Task: estimate the HSEsol result for neutral interstitial O (O_i) in In2Y6O (space group Fm-3m) (36-atom cell).
Answer: N(E) within ~0.4 eV of E_F 0.705 states/eV per atom

Q: What does PBEsol give for a neutral Rh-on-Sn antisite defect (RhSn) in Sn4Rh (space group C2/m) (30-atom cell)?
A: The N(E) within ~0.4 eV of E_F is 0.447 states/eV per atom.

Q: What does r2SCAN give for Ge substituting for Bi in rhombohedral Bi (space group R-3m) (1 in 32) (remark: doubtful)?
A: The N(E) within ~0.4 eV of E_F is 0.213 states/eV per atom.

Q: What does HISS give for W4VSi10 (space group Fmmm)?
A: The N(E) within ~0.4 eV of E_F is 0.180 states/eV per atom.

Q: What does rVV10 give for ZrTe3 (space group P21/m)?
A: The N(E) within ~0.4 eV of E_F is 0.354 states/eV per atom.

Q: What does r2SCAN give for a neutral Fe vacancy (site 4 of 4) in Fe7Ni (space group R-3m) (32-atom cell)?
A: The N(E) within ~0.4 eV of E_F is 0.549 states/eV per atom, the spin polarization ratio near the Fermi energy is -47.93 %, the cell spin magnetic moment is 75.1 μB and the max. atomic spin moment m_s is 2.912 μB.

Task: estimate the rev-vdW-DF2 result for Al3Ru6NbTi2 (space group P-3m1).
Answer: N(E) within ~0.4 eV of E_F 0.702 states/eV per atom

Q: What does r2SCAN give for WTa2O6 (space group C2/m)?
A: The N(E) within ~0.4 eV of E_F is 0.474 states/eV per atom.

Task: estimate the PBEsol result for a Hf-on-Ti substitution (HfTi) in NiTiGe (space group P4/nmm) (1 in 8).
Answer: N(E) within ~0.4 eV of E_F 0.569 states/eV per atom

Q: What does PBEsol give for Co substituting for Rh in Mg3YRhNi7 (space group R3m) (1 in 4)?
A: The N(E) within ~0.4 eV of E_F is 0.927 states/eV per atom, the spin polarization ratio near the Fermi energy is -5.17 %, the cell spin magnetic moment is 2.451 μB and the max. atomic spin moment m_s is 0.978 μB.

Task: estimate the r2SCAN result for a Cd-on-In substitution (CdIn) in InAu2Hf (space group Fm-3m) (1 in 8).
Answer: N(E) within ~0.4 eV of E_F 0.269 states/eV per atom

Q: What does optB86b-vdW give for Ru2MnMo2Ta (space group I4/mmm)?
A: The N(E) within ~0.4 eV of E_F is 1.091 states/eV per atom.

Q: What does mBEEF give for a Ni-on-Mn substitution (NiMn) in CoMn3 (space group P6_3/mmc) (1 in 18)?
A: The N(E) within ~0.4 eV of E_F is 1.054 states/eV per atom.

Task: estimate the optB86b-vdW result for a Pd-on-Hf substitution (PdHf) in delta-HfN (1 in 16).
Answer: N(E) within ~0.4 eV of E_F 0.293 states/eV per atom

Task: estimate the HSEsol+SOC result for a neutral Zr vacancy (VZr) in Zr2Be17 (space group R-3m) (38-atom cell).
Answer: N(E) within ~0.4 eV of E_F 0.143 states/eV per atom

Task: estimate the r2SCAN result for a neutral Pd vacancy (VPd) (site 1 of 3) in Pd5Fe3 (space group Cmmm) (32-atom cell).
Answer: N(E) within ~0.4 eV of E_F 0.711 states/eV per atom, spin polarization ratio near the Fermi energy -62.02 %, cell spin magnetic moment 45.94 μB and max. atomic spin moment m_s 3.477 μB